DFT results

tetragonal Ga7NiLa2 [I4_1md, No. 109] by r2SCAN => maximum ρλ over the transport axes 28.3 ×10⁻¹⁶ Ω m²
tetragonal CuNi [P4/nmm, No. 129] by r2SCAN => maximum ρλ over the transport axes 9.13 ×10⁻¹⁶ Ω m², transport spin polarization 54 %